Computed values

When Ti2GeO6 in P42/mnm is calculated with r²SCAN, the ab-plane hole mass is 1.6 m_e and the hole effective mass along the c axis is 2.3 m_e.
We ran r²SCAN on ordered In₁.₅Ga₄.₅Sn in Immm, no. 71 and found that its 5s orbital population per In atom (occupied states) is 1.4, its band center ε_5s − EF of occupied In states is -4.04 eV, its 5p orbital population per In atom (occupied states) is 1.3, its band center ε_5p − EF of occupied In states is -4.09 eV, its 4s orbital population per Ga atom (occupied states) is 1.2 and its band center ε_4s − EF of occupied Ga states is -5.70 eV.